Calculated properties

1. wurtzite AlN (P63mc), Mg on Al's site next to a vacancy of Al, in its lowest form at each charge: DD-r2SCAN (remark: the spin is unsure; not checked against measurements) Ω_rel for q = -1 with E_F at the valence-band maximum 9.2 Å³, relaxation volume of the defect with charge -1, electron chemical potential at the CBM 2.2 Å³, gradient of formation energy against tensile biaxial strain, (001) plane, charge -1, p-type limit (E_F at VBM) -313 meV/%, minimum ∂E_form/∂ε over orientations, uniaxial tension along [100] with lateral relaxation, charge state -1, Fermi level at E_v -116 meV/%, upper limit over orientations of the formation energy vs. tensile strain slope, uniaxial stress along [100], charge -1, Fermi energy at the valence band edge -109 meV/%
2. monoclinic HfO2 (P21/c), Ti on Hf's site next to interstitial N, in its lowest form at each charge: DD-r2SCAN (remark: not checked against measurements) Ω_rel for q = +1 with E_F at the valence-band maximum -4.0 Å³, relaxation volume of the defect with charge +1, electron chemical potential at the CBM -2.7 Å³, gradient of formation energy against tensile biaxial strain, (001) plane, charge +1, p-type limit (E_F at VBM) 20 meV/%, dE^f/dε under [100] uniaxial tension, charge state +1, E_F = E_V 55 meV/%